First-principles data

calcium lead fluoride CaPb<sub>3</sub>F<sub>8</sub> in Pm-3m, #221 by HSE12 -> calculated band gap 6.1 eV
sodium lutetium oxide NaLuO<sub>2</sub> in P6<sub>3</sub>/mmc, #194, under 2 GPa pressure by DSH -> calculated band gap 7.2 eV
osmium disilicide in P4/mmm, #123 by DFT-PBEsol -> calculated band gap 0.0 eV; vs measured: OsSi2 (Cmce): band gap 1.4 eV (approximate, from intrinsic conduction, high-temperature resistivity)
Ti-Mo-Au compound TiMoAu in P4/nmm, #129, in the unit cell of TiNbAu by HISS+SOC -> calculated band gap 0.0 eV
AtCl3 in Cmc21, +1.8% shear strain between [100] and [001] by M05 -> calculated band gap 3.3 eV
CdN6 in C2, -2.4% uniaxial strain along [100] by DD-r2SCANH -> calculated band gap 4.7 eV
strontium tin fluoride SrSnF<sub>6</sub> in Fm-3m, #225 by PBEsol+D3(BJ) -> calculated band gap 5.6 eV
Cu<sub>2</sub>MgSiS<sub>2</sub>TeSe in P1, #1 by DFT-r2SCAN -> calculated band gap 1.5 eV
In-Cu-Sn compound InCuSn in F-43m, #216 by DFT-HSE06 -> calculated band gap 0.0 eV
Th<sub>2</sub>N<sub>2</sub>Se in P-3m1, #164, uniaxial [1-100] strain of +2% by HISS+SOC -> calculated band gap 2.8 eV
La<sub>2</sub>Ge<sub>2</sub>Se in R-3m, #166, under 6 GPa pressure by r2SCAN+SOC -> calculated band gap 0.0 eV
Ca-La-Zn compound CaLa<sub>2</sub>Zn in P4/mmm, #123, -0.8% biaxial strain parallel to (100) by DFT-HSE06 -> calculated band gap 0.0 eV
ordered Cs<sub>0.75</sub>Rb<sub>1.25</sub>S in Pm, #6 by DFT-HSE06 -> calculated band gap 2.9 eV
Ti2Mg in C2/m by DFT-HSE06 -> calculated band gap 0.0 eV
La4ZrPb3O4 in I4mm by DFT-HSE06 -> calculated band gap 0.0 eV
WNbTe4 in Amm2 by rVV10 -> calculated band gap 0.0 eV